Calculated properties

## near-interface O vacancy complexed with 2 H atoms at HfO2/Si(001), d = 1.1 Å from interface 1 (upper Si(001)/a-HfO2 interface) into amorphous HfO2
r2SCAN results
remark: one site in one model; not checked against measurements
binding energy (positive if bound) relative to 2 separate atoms of interstitial H 6.9 Å into the amorphous HfO2 (Fermi level at the VBM of Si): 0.57 eV
binding energy (positive if bound) relative to 2 separate atoms of interstitial H 6.9 Å into the amorphous HfO2 (Fermi level at mid-gap of Si): 0.57 eV
binding energy (positive if bound) relative to 2 separate atoms of interstitial H 6.9 Å into the amorphous HfO2 (Fermi level at the CBM of Si): 0.78 eV